First-principles data

gas-phase dissociative ionization e⁻ + Nb(SiMe3)Cl4 → NbCl4⁺ + SiMe3 + 2 e⁻; ωB97M-V//ωB97X-D3(BJ) (remark: not checked against measurements); thermochemical threshold at 0 K: 9.54 eV
gas-phase ion-pair formation e⁻ + Hf(NHtBu)(OMe)3 → Hf(NHtBu)(OMe)2⁺ (rearranged) + OCH3⁻ + e⁻; B2GP-PLYP-D3(BJ)//ωB97X-D3(BJ) (remark: not checked against measurements); thermochemical threshold at 0 K: 9.17 eV
the gas-phase dissociative ionization e⁻ + SeH(NiPr2) → SeH⁺ + NiPr2 + 2 e⁻; CCSD(T)//ωB97X-D3(BJ) (remark: not checked against measurements); thermochemical threshold at 0 K: 11.70 eV
the gas-phase dissociative electron attachment e⁻ + InCl2(NEtMe) → InCl2⁻ + NEtMe; CCSD(T)//ωB97X-D3(BJ) (remark: not checked against measurements); thermochemical threshold at 0 K: -0.86 eV
gas-phase ion-pair formation e⁻ + Pd(NH2)(hfac) → Pd(hfac)⁺ + NH2⁻ + e⁻, hfac: hexafluoroacetylacetonato; PBE0-D3(BJ)//ωB97X-D3(BJ) (remark: not checked against measurements); thermochemical threshold at 0 K: 10.18 eV
gas-phase dissociative electron attachment e⁻ + Hf(NMe2)3(SMe) → Hf(NMe2)2(SMe) + NMe2⁻; r2SCAN-D4//ωB97X-D3(BJ) (remark: not checked against measurements); thermochemical threshold at 0 K: 3.54 eV
the gas-phase dissociative electron attachment e⁻ + Co(CO)2(NO)(PMe3) → Co(CO)2(NO)⁻ + PMe3; B2GP-PLYP-D3(BJ)//ωB97X-D3(BJ) (remark: not checked against measurements); thermochemical threshold at 0 K: 0.37 eV
the gas-phase dissociative electron attachment e⁻ + LaH(tBu)2 → LaH(tBu)⁻ + tBu; ωB97M-V//ωB97X-D3(BJ) (remark: not checked against measurements); thermochemical threshold at 0 K: 1.81 eV
gas-phase dissociative ionization e⁻ + Hf(NMe2)3(NSi2H6) → Hf(NMe2)3 + NSi2H6⁺ (rearranged) + 2 e⁻; PBE0-D3(BJ)//ωB97X-D3(BJ) (remark: not checked against measurements); thermochemical threshold at 0 K: 10.87 eV
ion-pair production in the gas phase (e + Fe(CO)<sub>4</sub>(PF<sub>3</sub>) → CO⁺ + Fe(CO)<sub>3</sub>(PF<sub>3</sub>)⁻ + e); B2GP-PLYP-D3(BJ)//ωB97X-D3(BJ) (remark: not checked against measurements; the double hybrid and the other functionals disagree; spin-contaminated); thermochemical threshold at 0 K: 14.92 eV
gas-phase ion-pair formation e⁻ + CoCp(NCMe) → CoCp⁻ + MeCN⁺ + e⁻, NCMe: acetonitrile; ωB97M-V//ωB97X-D3(BJ) (remark: not checked against measurements; a ground state's spin is unsure; a structure keeps a stray imaginary mode); thermochemical threshold at 0 K: 12.57 eV
gas-phase dissociative ionization e⁻ + ScCl3(PMe3) → ScCl3 + PMe3⁺ + 2 e⁻; PBE0-D3(BJ)//ωB97X-D3(BJ) (remark: not checked against measurements); thermochemical threshold at 0 K: 9.23 eV
gas-phase dissociative electron attachment e⁻ + VHEt3 → VEt3 + H⁻; PBE0-D3(BJ)//ωB97X-D3(BJ) (remark: not checked against measurements); thermochemical threshold at 0 K: 1.47 eV
gas-phase dissociative electron attachment e⁻ + BMe3(thf) → BMe2(thf) + CH3⁻, thf: tetrahydrofuran; CCSD(T)//ωB97X-D3(BJ) (remark: not checked against measurements); thermochemical threshold at 0 K: 4.18 eV
gas-phase dissociative electron attachment e⁻ + V(NtBu)Br3 → VBr3 + NtBu⁻; r2SCAN-D4//ωB97X-D3(BJ) (remark: not checked against measurements; the double hybrid and the other functionals disagree); thermochemical threshold at 0 K: 3.95 eV
the gas-phase dissociative ionization e⁻ + Te(NHMe)(NEtMe) → Te(NEtMe)⁺ + NHMe + 2 e⁻; CCSD(T)//ωB97X-D3(BJ) (remark: not checked against measurements; a ground state's spin is unsure); thermochemical threshold at 0 K: 9.31 eV
gas-phase dissociative electron attachment e⁻ + MoO2(NH2)(iPr-amd) → MoO(NH2)(iPr-amd)⁻ + O, iPr-amd: N,N'-diisopropylacetamidinato; B2GP-PLYP-D3(BJ)//ωB97X-D3(BJ) (remark: not checked against measurements); thermochemical threshold at 0 K: 6.01 eV
gas-phase dissociative ionization e⁻ + Hf(OMe)4(thf) → Hf(OMe)4⁺ + THF + 2 e⁻, thf: tetrahydrofuran; PBE0-D3(BJ)//ωB97X-D3(BJ) (remark: not checked against measurements); thermochemical threshold at 0 K: 9.41 eV
gas-phase dissociative ionization e⁻ + As(SMe)3 → As(SMe)2 + SMe⁺ (rearranged) + 2 e⁻; r2SCAN-D4//ωB97X-D3(BJ) (remark: not checked against measurements); thermochemical threshold at 0 K: 10.33 eV
the gas-phase dissociative ionization e⁻ + Mg(SiMe3)Cl → MgCl + SiMe3⁺ + 2 e⁻; CCSD(T)//ωB97X-D3(BJ) (remark: not checked against measurements); thermochemical threshold at 0 K: 8.74 eV
gas-phase dissociative electron attachment e⁻ + Hf(NHMe)(NMe2)3 → Hf(NHMe)(NMe2)2⁻ + NMe2; B2GP-PLYP-D3(BJ)//ωB97X-D3(BJ) (remark: not checked against measurements); thermochemical threshold at 0 K: 3.95 eV
gas-phase dissociative ionization e⁻ + YCl3(PMe3) → YCl2(PMe3) + Cl⁺ + 2 e⁻; PBE0-D3(BJ)//ωB97X-D3(BJ) (remark: not checked against measurements); thermochemical threshold at 0 K: 18.69 eV
gas-phase dissociative ionization e⁻ + AsMe2(SiMe3) → AsMe(SiMe3)⁺ (rearranged) + CH3 + 2 e⁻; PBE0-D3(BJ)//ωB97X-D3(BJ) (remark: not checked against measurements); thermochemical threshold at 0 K: 9.78 eV
gas-phase dissociative ionization e⁻ + CoCp(thf) → Co(thf) + Cp⁺ + 2 e⁻, thf: tetrahydrofuran; B2GP-PLYP-D3(BJ)//ωB97X-D3(BJ) (remark: not checked against measurements); thermochemical threshold at 0 K: 11.91 eV